First-principles data

monoclinic zirconium dioxide (space group P2$_{1}$/c, No. 14), complex formed by Al substituting for Zr and Ga substituting for Zr (Al$_{\mathrm{Zr}}$–Ga$_{\mathrm{Zr}}$), charge -1, spin 1/2, about C1 symmetry, nucleus: O with 1 Al at 1.95 Å and 2 Zr at 2.04 to 2.05 Å, 2.38 Å from the atom with the most spin by r²SCAN on HSE06 geometries (remark: this charge is never the stable one; in a test radical the isotropic part was over 25% off the all-electron value) => ¹⁷O A$_{iso}$ -30.3 MHz, anisotropic ¹⁷O hyperfine coupling constant b (A∥ = a + 2b) -21.1 MHz
hafnon (hafnium silicate), vanadium substituting for Hf, charge -1, spin 1, about Cs symmetry, nucleus: O with 1 Si at 1.59 Å and 1 Hf at 2.00 Å, 2.7 Å from the atom with the most spin by HSE06 => ¹⁷O A$_{iso}$ -6.78 MHz, anisotropic ¹⁷O hyperfine coupling constant b (A∥ = a + 2b) -1.79 MHz, ¹⁷O quadrupole coupling constant -3.55 MHz, asymmetry parameter of the electric-field-gradient (EFG) tensor 0.23, spin-up minus spin-down electron count in the atom's Voronoi cell 0.021 electrons, s contribution to the site's PAW-sphere spin magnetisation 0.002 electrons
cubic yttria, Ni substituting for Y (Ni$_{\mathrm{Y}}$), charge -2, spin 1/2, on the Y site with 6 O at a mean 2.28 Å, about C1 symmetry, nucleus: O with 4 Y at 2.25 to 2.31 Å, 3.64 Å from the atom with the most spin by HSE06 => ¹⁷O A$_{iso}$ 2.75 MHz, anisotropic ¹⁷O hyperfine coupling constant b (A∥ = a + 2b) 0.42 MHz, ¹⁷O quadrupole coupling constant -0.74 MHz, asymmetry parameter of the electric-field-gradient (EFG) tensor 0.73, spin-up minus spin-down electron count in the atom's Voronoi cell -0.010 electrons, integrated p spin density inside the atomic PAW sphere -0.002 electrons
polar orthorhombic hafnia (space group Pca2$_{1}$, No. 29), complex formed by F substituting for O and Ti substituting for Hf (F$_{\mathrm{O}}$–Ti$_{\mathrm{Hf}}$), charge 0, spin 1/2, on the O site with 3 Hf at a mean 2.10 Å, about C1 symmetry, nucleus: O with 1 Ti at 2.09 Å and 3 Hf at 2.11 to 2.22 Å, 2.09 Å from the atom with the most spin by DD-PBE0 on HSE06 geometries (remark: the electron may be partly the host's own) => ¹⁷O A$_{iso}$ 1.67 MHz, anisotropic ¹⁷O hyperfine coupling constant b (A∥ = a + 2b) -2.96 MHz, ¹⁷O quadrupole coupling constant -0.78 MHz, spin-up minus spin-down electron count in the atom's Voronoi cell 0.020 electrons
α-Al2O3 (space group R-3c), Ca on Al's site next to Ca on Al's site, charge -1, spin 1/2, about C1 symmetry, nucleus: O with 4 Al at 1.85 to 1.97 Å, 4.96 Å from the atom with the most spin by PBEsol on HSE06 geometries => ¹⁷O A$_{iso}$ -2.12 MHz, anisotropic ¹⁷O hyperfine coupling constant b (A∥ = a + 2b) -3.94 MHz, ¹⁷O quadrupole coupling constant 2.09 MHz, spin-up minus spin-down electron count in the atom's Voronoi cell 0.023 electrons
hexagonal lanthana, complex formed by Al substituting for La and Ge substituting for La (Al$_{\mathrm{La}}$–Ge$_{\mathrm{La}}$), charge 0, spin 1/2, about C1 symmetry, nucleus: O with 5 La at 2.46 to 2.87 Å, 2.96 Å from the atom with the most spin by r²SCAN on HSE06 geometries (remark: this charge is never the stable one; in a test radical the isotropic part was over 25% off the all-electron value) => ¹⁷O A$_{iso}$ -21.1 MHz, anisotropic ¹⁷O hyperfine coupling constant b (A∥ = a + 2b) -8.18 MHz
rutile germania (space group P4$_{2}$/mnm, No. 136), complex formed by F substituting for O and a missing O atom (F$_{\mathrm{O}}$–v$_{\mathrm{O}}$), charge 0, spin 1/2, about C2v symmetry, nucleus: O with 3 Ge at 1.84 to 1.99 Å, 1.99 Å from the atom with the most spin, mean of 4 alike by PBEsol on HSE06 geometries => ¹⁷O A$_{iso}$ -64.7 MHz, anisotropic ¹⁷O hyperfine coupling constant b (A∥ = a + 2b) -6.85 MHz, ¹⁷O quadrupole coupling constant 7.31 MHz, spin-up minus spin-down electron count in the atom's Voronoi cell 0.048 electrons
antiferrodistortive STO, Ru substituting for Ti (Ru$_{\mathrm{Ti}}$), charge +1, spin 3/2, about C1 symmetry, nucleus: O with 1 Ru at 1.95 Å, 1 Ti at 1.98 Å and 2 Sr at 2.68 to 2.69 Å, 1.95 Å from the atom with the most spin by DD-PBE0 on HSE06 geometries (remark: some of the distortion may be the host's own) => ¹⁷O A$_{iso}$ -1.53 MHz, anisotropic ¹⁷O hyperfine coupling constant b (A∥ = a + 2b) 3.34 MHz, ¹⁷O quadrupole coupling constant -4.00 MHz, spin-up minus spin-down electron count in the atom's Voronoi cell 0.117 electrons
monoclinic gallium(III) oxide, complex formed by F substituting for O and Fe substituting for Ga (F$_{\mathrm{O}}$–Fe$_{\mathrm{Ga}}$), charge +1, spin 5/2, on the O site with 3 Ga at a mean 1.91 Å and the Ga site with 6 O at a mean 2.00 Å, about C1 symmetry, nucleus: O with 3 Ga at 1.87 to 2.12 Å and 1 Fe at 1.98 Å, 1.98 Å from the atom with the most spin by DD-PBE0 on HSE06 geometries => ¹⁷O A$_{iso}$ -12.6 MHz, anisotropic ¹⁷O hyperfine coupling constant b (A∥ = a + 2b) -3.52 MHz, ¹⁷O quadrupole coupling constant -2.35 MHz, spin-up minus spin-down electron count in the atom's Voronoi cell 0.127 electrons
quartz (silica) (space group P3$_{2}$21, No. 154), complex formed by S substituting for O and Cu at an interstitial site (S$_{\mathrm{O}}$–Cu$_{\mathrm{i}}$), charge 0, spin 1/2, about C1 symmetry, nucleus: O with 2 Si at 1.62 Å, 3.21 Å from the atom with the most spin by HSE06 (remark: this charge is never the stable one) => ¹⁷O A$_{iso}$ -8.88 MHz, anisotropic ¹⁷O hyperfine coupling constant b (A∥ = a + 2b) -0.72 MHz, ¹⁷O quadrupole coupling constant -5.14 MHz, asymmetry parameter of the electric-field-gradient (EFG) tensor 0.38, spin-up minus spin-down electron count in the atom's Voronoi cell 0.011 electrons, s contribution to the site's PAW-sphere spin magnetisation 0.001 electrons
wurtzite zinc oxide (space group P6$_{3}$mc, No. 186), complex formed by Ag substituting for Zn and N substituting for O (Ag$_{\mathrm{Zn}}$–N$_{\mathrm{O}}$), charge 0, spin 1, about C1 symmetry, nucleus: O with 3 Zn at 1.94 to 1.95 Å and 1 Ag at 2.23 Å, 3.46 Å from the atom with the most spin by r²SCAN on HSE06 geometries (remark: the ground state is unsure; in a test radical the isotropic part was over 25% off the all-electron value) => ¹⁷O A$_{iso}$ -9.49 MHz, anisotropic ¹⁷O hyperfine coupling constant b (A∥ = a + 2b) -5.19 MHz